DFT results

Crystal  Space group  System  Method  Remark  Result
SiH2CH3* dissociation to CH3* + SiH2* over the Ru/Si-terminated CsCl-type RuSi(110) slab  -  -  optB88-vdW//rev-vdW-DF2  not checked against measurements  reaction energy with each species adsorbed separately 0.94 eV
an interstitial N2 molecule in amorphous In-Zn oxide (In:Zn = 1:5)  -  charge 0, as an N2 molecule, with N bonded to Zn at 2.33 Å, Zn at 2.47 Å, and N bonded to Zn at 2.40 Å, Zn at 2.45 Å  r2SCAN  a learned potential made the glass  length of the N-N bond 1.102 Å; wavenumber of the highest harmonic normal mode of the defect in a frozen host 2273 cm⁻¹; mean Bader atomic charge QB of the specified N atoms -0.11 e
monoclinic hafnium dioxide  -  point defect Au_Hf, net spin 0 μB at charge -1 and 1 μB at charge -2  DD-r2SCAN  such values missed their lab check  Eem for electron capture at q = -1 (vertical, if radiative) 1.41 eV; vertical photoionization energy for electron emission from charge state -2 4.23 eV
the gas-phase dissociative electron attachment e⁻ + GaHI2 → GaHI⁻ + I  -  -  CCSD(T)//ωB97X-D3(BJ)  not checked against measurements  thermochemical onset at 0 K 0.79 eV
gas-phase ion-pair formation e⁻ + TeMe(vinyl) → Te(vinyl)⁻ + CH3⁺ + e⁻  -  -  CCSD(T)//ωB97X-D3(BJ)  not checked against measurements  thermochemical onset at 0 K 10.07 eV
dissociative (e,2e) reaction of gas-phase ZrHF2 leading to neutral ZrHF and the F⁺ ion  -  -  r2SCAN-D4//ωB97X-D3(BJ)  not checked against measurements  thermochemical onset at 0 K 24.41 eV
alpha-Al2O3  R-3c  N on O's site next to interstitial H, charge +1, spin 1/2, about C1 symmetry, nucleus: Al with 5 O at 1.78 to 1.99 Å and 1 N at 2.22 Å, 2.22 Å from the atom with the most spin  HSE06  the isotropic part lacks core polarization  ²⁷Al isotropic hyperfine coupling constant -17.4 MHz; axial hyperfine coupling constant b of ²⁷Al with A∥ = a + 2b 2.52 MHz
4H-SiC (space group P6₃mc) with 0.781% of the C atoms replaced by B (3.8×10²⁰ cm⁻³)  -  periodic array of neutral dopants, site beside 4 Si (quasi-cubic), at the undoped r2SCAN lattice, site symmetry 3m, no spin-orbit coupling  TASK on r2SCAN geometries  not checked against measurements; another form is close in energy, and other methods may prefer it; its carriers are neither clearly free nor bound; the valence band edge is ill-defined  calculated majority-spin in-gap impurity band centroid above the valence band edge 0.06 eV; calculated E_min − E_VBM for the majority-spin impurity band in the gap -0.11 eV; calculated highest energy of the dopant-induced gap band in the majority spin channel with respect to the VBM 0.16 eV; in-gap impurity band filling (majority spin) 87 %; dopant (B) contribution to the spin-majority defect band in the gap 12 %; fraction of the majority-spin in-gap impurity band localized on the nearest neighbors of B 12 %
a-InGaZnO (In:Ga:Zn = 2:2:1)  -  In atom (neighbours O at 2.09, 2.14, 2.17, 2.20 and 2.39 Å; nearest metal Ga at 3.08 Å; 3.12 Å from the defect) at interstitial H (charge +1; as a hydroxyl; nearest metals Ga at 2.5 Å, Ga at 2.5 Å, In at 2.6 Å, Ga at 2.7 Å and In at 3.1 Å)  LAK ΔSCF on r2SCAN geometries  not checked against measurements; a learned potential made the glass; without the cell's charged background, about 0.2 eV higher per unit of positive charge  In 3d XPS binding energy shift vs. the mean over In atoms in the defect-free film 0.72 eV
gaseous (1,5-cyclooctadiene)dimethylplatinum (PtMe2(cod))  -  Pt atom (bonded to 6 C), isolated molecule  RPBE ΔSCF on r2SCAN+rVV10 geometries  its lab check passed, but lacked some of these elements; less sure for a transition metal in a compound  core-level Pt 4f7/2 binding-energy shift (relative to Pt bonded to 8 C in gaseous Pt(MeCp)Me3) -0.73 eV
freestanding ZrO2 membrane with (111) faces and 10 cation layers, derived from the polar oIII polymorph (Pca2_1)  -  polar axis c, bare  r2SCAN+rVV10  not checked against measurements  average bond length of 2-fold coordinated O at the positive polar surface 2.01 Å; mean Bader charge of 2-coordinate oxygen at the positively polarised face -1.27 e; average bond length of 3-fold coordinated O at the positive polar surface 2.18 Å; mean Bader charge of 3-coordinate oxygen at the positively polarised face -1.34 e; average bond length of 4-fold coordinated O at the positive polar surface 2.23 Å; mean Bader charge of 4-coordinate oxygen at the positively polarised face -1.37 e
fully H-covered 4H-SiC(0001) with one adatom on each top Si site  -  reaction Si-H* + Hf(NMe2)4 → Si-Hf(NMe2)3* + HNMe2 (Hf(NMe2)4 = tetrakis(dimethylamido)hafnium), 0.98 nm² cell  ωB97M-V//r2SCAN+rVV10  r2SCAN+rVV10 missed its lab check on barriers; from a constrained structure, not a true saddle; on the hexagonally stacked one of this polytype's two terraces  Ea from the adsorbed state 0.85 eV; energy of the transition state with respect to the separated reactants 0.10 eV
InHBr + H⁻ channel of DEA to gaseous InH2Br  -  -  B2GP-PLYP-D3(BJ)//ωB97X-D3(BJ)  not checked against measurements  thermochemical onset at 0 K 2.28 eV
the reaction cyclo[C(CH2CH3)(O)CCCHCH]* → cyclo[C(CH2CH3)(O)CCCCH]* + H* on Ru(10-15)  -  -  harmonic transition-state theory on rev-vdW-DF2  this method missed its lab check on barriers  log10 of the forward rate constant in s⁻¹ at 200 °C 6.8; log10 of the forward rate constant in s⁻¹ at 300 °C 7.9; log10 of the forward rate constant in s⁻¹ at 400 °C 8.8; log10 of the reverse rate constant in s⁻¹ at 300 °C, per site at unit coverages 6.9
gas-phase ReO3H fragmenting into ReO3 and atomic hydrogen  -  -  r2SCAN-D4//ωB97X-D3(BJ)  not checked against measurements  ΔE_diss(0 K) 3.45 eV
Ga–Ir pair (neutral atoms, isolated)  -  lowest electronic state found, the interaction energy over the bare nuclei's repulsion  scalar-relativistic r2SCAN  not checked against measurements  V(r)/[Z₁Z₂e²/(4πε₀r)] at a separation of 0.35 Å 0.0842; V(r)/[Z₁Z₂e²/(4πε₀r)] at a separation of 0.4 Å 0.0654; V(r)/[Z₁Z₂e²/(4πε₀r)] at a separation of 0.45 Å 0.0518; V(r)/[Z₁Z₂e²/(4πε₀r)] at a separation of 0.5 Å 0.0414; V(r)/[Z₁Z₂e²/(4πε₀r)] at a separation of 0.6 Å 0.0260; V(r)/[Z₁Z₂e²/(4πε₀r)] at a separation of 0.7 Å 0.0166
gas-phase dissociative electron attachment e⁻ + IrCp(CO)(OH2) → IrCp(CO)⁻ + H2O  -  -  B2GP-PLYP-D3(BJ)//ωB97X-D3(BJ)  not checked against measurements  thermochemical onset at 0 K -0.82 eV
gas-phase reaction Rh(iPr-amd)3 + H2 → RhH(iPr-amd)2 + HiPr-amd  -  iPr-amd: N,N'-diisopropylacetamidinato  ωB97M-V//PBE0-D3(BJ)  not checked against measurements; oxidative addition wasn't searched  one-step enthalpic barrier at 298 K, measured from the isolated reactants 121.7 kJ/mol; Gibbs free energy of activation at 298 K and 1 bar (one step, relative to separated reactants) 158 kJ/mol; Gibbs free energy of activation at 500 K and 1 bar (one step, relative to separated reactants) 182 kJ/mol; Gibbs free energy of activation at 700 K and 1 bar (one step, relative to separated reactants) 205 kJ/mol
the gas-phase dissociative electron attachment e⁻ + SnH2Cl → SnHCl + H⁻  -  -  PBE0-D3(BJ)//ωB97X-D3(BJ)  not checked against measurements  thermochemical onset at 0 K 0.99 eV
indium gallium zinc oxide  P2/m  Zn_Ga-H_i associate, Ga and Zn ordered in rows, charge 0, Cs symmetry, local vibrational mode: the highest of 3, mainly a stretch of O-H  HSE06 at r2SCAN's lattice  rough, as the stretch pulls hard on its neighbours  vibrational frequency in the harmonic approximation 3648 cm⁻¹
amorphous Ta2O5 with 4.7 OH per nm²  -  reaction [C6H6N]* + Ru(tmm)(CO)3 → [C6H6N]Ru(tmm)(CO)2* + CO (Ru(tmm)(CO)3 = tricarbonyl(trimethylenemethane)ruthenium) at a full inhibitor layer of aniline (bound by aniline + OH* → C6H6N* + H2O; 3.9 per nm²), less one molecule per cell,, 1.27 nm² cell, gas at 10 Pa  transition-state theory on r2SCAN+rVV10  not checked against measurements; from a constrained structure, not a true saddle; one patch of a glass that a learned potential made; the slab has a lower form; with estimated vibrations  log10 of the frequency factor for reaction of the adsorbed molecule in s⁻¹ at 250 °C 12.3; log10 k_fwd (k_fwd in s⁻¹, adsorbed reactant) at 250 °C -10.0
Ce-alloyed SrTiO3 perovskite with 1 Ce on the Ti sublattice per 8 formula units  -  stress-free, space group R3, pseudocubic axes a ≤ b ≤ c, single domain at 0 K and fixed strain  r2SCAN+rVV10 with PBEsol's Born charges and ε∞  this method missed its lab check; the cell is polar, so this may be a frozen ferroelectric's response; omits the quantum motion that keeps real SrTiO3 non-polar  lowest principal static dielectric constant 41.8; intermediate principal component of the diagonalized static dielectric tensor 55.8; largest eigenvalue of the static dielectric tensor 55.8
aqueous-phase conversion of [CrO3(OH)]⁻ to [CrO3F]⁻ by HF with release of H2O  -  -  PBE0-D3(BJ)/SMD//B3LYP-D4 with 12 explicit outer waters  not checked against measurements, and ωB97M-V/SMD's mean absolute error on binding constants is 1.8 log units  logarithmic equilibrium constant log K at 25 °C -0.5
P-doped amorphous SiO2 (PSG) with eight Si atoms for every P atom (simulation cell Si32P4O74)  -  one NH3 molecule  transition-state theory on r2SCAN+rVV10  not checked against measurements; the glass is a bond-switching model; uncertain by an order of magnitude or more; a real film may be far more permeable; in some cells a lower path may be missing  5-cell median of log₁₀ permeability at 200 °C in the dilute limit, with permeability in mol·m/(m²·s·Pa) -18.4; 5-cell median of log₁₀ permeability at 400 °C in the dilute limit, with permeability in mol·m/(m²·s·Pa) -17.7; 5-cell median of log₁₀ permeability at 900 °C in the dilute limit, with permeability in mol·m/(m²·s·Pa) -16.9
Hf0.5Zr0.5O2:Al (Pca2₁, 6.25% cation-site substitution, 1.56% of O sites vacant for charge balance)  -  (001) film at -3% biaxial strain, one quasi-random Hf15Zr15Al2O63 cell, lowest unconstrained path found for polarization reversal in 32 formula units  PBEsol  not checked against measurements  ferroelectric switching energy barrier 29.7 meV per formula unit
H_i in the Mo(110)/a-SiO2/Mo(110) stack with 1.8 excess O per nm²  -  3.8 Å inside the electrode from interface 1, 8.9×10¹³ per cm²  PBEsol  one site in one model  atoms-in-molecules (AIM) net charge on the hydrogen atom -0.49 e
copper  Fm-3m  migration of the boron interstitial, under 1 bar each of B2H6 and H2, as if the solution stayed dilute and no compound formed  r2SCAN+rVV10 + harmonic transition-state theory on rescaled r2SCAN geometries and vibrations  the same calculation in r2SCAN missed its lab check on diffusivities  common logarithm of the permeability coefficient in atoms per metre per second at 100 °C -6.4; common logarithm of the permeability coefficient in atoms per metre per second at 400 °C 9.1; common logarithm of the permeability coefficient in atoms per metre per second at 800 °C 16.4
a regular O atom near the interface of amorphous SiO2 on amorphous InGaZnO4  -  3.3 Å into the amorphous InGaZnO4 from interface 1, total charge +1, reaction: O-H → H on another O, sought towards the channel's middle  HSE06 + transition-state theory with a kT/h prefactor  one path at one site in one model; may include a change elsewhere in the stack; the products have a lower arrangement; not checked against measurements  log10 kr (s⁻¹, ZPE-corrected, T = 125 °C) 8.9; log10 kr (s⁻¹, ZPE-corrected, T = 400 °C) 10.8
bare Mo(110)  -  C atom (in C6H5CoO; bonded to O and Co, and to 3 Mo of the surface) of the adsorbed product of the step CoCp(CO)2 → Co(C5H5)(CO)* + CO*, coverage 0.89 per nm²  r2SCAN on r2SCAN+rVV10 geometries  the product may have lower forms  Bader charge on C in the ground state -0.10 e; QTAIM charge of C in the presence of the core hole, including the hole's charge -0.66 e; Bader electrons gained by the adsorbate upon core-hole creation (overestimates the charge transfer) 1.08
Al8Mo3  C2/m  substitutional Cl (Cl_Mo) in the off-centre configuration, the 2a Mo site, cell with β = 101°  PBEsol + defect scattering theory  not checked against measurements; only the initial slope, as a whole at.% may add far less; may not be converged with the cell's size; may not be converged with the k-points  Tr(Δρ0)/(3c) (c → 0) 3780 μΩ cm per at.%
PhSH adsorbed on β-Si3N4(0001) with 6.0 F and 6.0 NH per nm²  -  coverage 0.67 per nm², intact  RPBE-D3//r2SCAN+rVV10  not checked against measurements  binding energy to the surface (negative if bound) -0.51 eV
[Co(H2O)6]²⁺ + C3H2O4²⁻ = [Co(C3H2O4)(H2O)4] + 2 H2O (aqueous)  -  ligand, in any protonation state: malonate  ωB97M-V/SMD//B3LYP-D4 with 12 explicit outer waters  this method missed its lab check; the method's mean absolute error on like measurements is 1.8 log units  log K for binding at 25 °C 5.0; standard free energy of reaction (ΔG°_r, 25 °C) -28.5 kJ/mol